Calculated properties

When Ag₂NiSn(100) surface (space group #129) (d_slab = 4.2 Å) is calculated with WC, the density of states within about 0.2 eV of the Fermi energy is 0.573 states/eV per atom.
We ran PBEsol on the (001) surface of EuTe (space group Fm-3m) (9.6 Å film) (remark: doubtful) and found that its density of states within about 0.2 eV of the Fermi energy is 0.717 states/eV per atom and its degree of spin polarisation around EF is 91.18 %.
We ran r2SCAN+SOC on HfSe₄Ta (space group #12) and found that its density of states within about 0.2 eV of the Fermi energy is 0.340 states/eV per atom.
We ran r2SCAN on Cd₂Ni₃Sn₂(110) surface (space group #12) (d_slab = 8.0 Å) and found that its density of states within about 0.2 eV of the Fermi energy is 0.622 states/eV per atom.
We ran r2SCAN+D3(BJ)-ATM on AgAl₂Ti(110) surface (space group #123) (d_slab = 4.1 Å) and found that its density of states within about 0.2 eV of the Fermi energy is 0.676 states/eV per atom.
When a two-dimensional crystal of Se₄SnV (space group #10) (number of layers: 2) is calculated with PBE+D3(BJ), the density of states within about 0.2 eV of the Fermi energy is 0.480 states/eV per atom, the degree of spin polarisation around EF is 54.15 % and the max. atomic spin moment ms is 0.969 Bohr magnetons.
When the (001) surface of rutile VO2 (space group P42/mnm) (4.2 Å film) is calculated with PBEsol, the density of states within about 0.2 eV of the Fermi energy is 0.363 states/eV per atom, the degree of spin polarisation around EF is 97.68 % and the max. atomic spin moment ms is 0.577 Bohr magnetons.
We ran PBE on a film, in (100) orientation, of AgAl₃ (approximately 10 Å thick, {111} in cubic notation, with tin replacing the outermost aluminum) (remark: doubtful) and found that its density of states within about 0.2 eV of the Fermi energy is 0.394 states/eV per atom.
When NiPtW(010) surface (space group #44) (d_slab = 3.8 Å) is calculated with PBE, the density of states within about 0.2 eV of the Fermi energy is 1.386 states/eV per atom.
We ran PBE on GeSiTi (space group #43) and found that its density of states within about 0.2 eV of the Fermi energy is 0.345 states/eV per atom.
We ran PBEsol on ReTe₂(110) surface (space group #205) (d_slab = 9.2 Å) and found that its density of states within about 0.2 eV of the Fermi energy is 0.709 states/eV per atom.
We ran LDA on hcp Cu(10-11) surface (d_slab = 7.9 Å) and found that its density of states within about 0.2 eV of the Fermi energy is 0.343 states/eV per atom.
We ran r2SCAN on a film, in (100) orientation, of AlGe₂SnY₂ (thickness: approx. 10 Å, indexing: ordered cell, substitution: Lu for outermost Y) (remark: doubtful) and found that its density of states within about 0.2 eV of the Fermi energy is 0.514 states/eV per atom.
When MoW₂ (space group #69) is calculated with LDA, the density of states within about 0.2 eV of the Fermi energy is 0.522 states/eV per atom and the average Fermi velocity is 7.493 10⁵ m/s.
We ran BLYP on NTi(110) surface (d_slab = 10.5 Å) and found that its density of states within about 0.2 eV of the Fermi energy is 0.496 states/eV per atom.
When 1T-Se₂Ti (space group #164) is calculated with LDA, the density of states within about 0.2 eV of the Fermi energy is 0.327 states/eV per atom and the average Fermi velocity is 4.263 10⁵ m/s.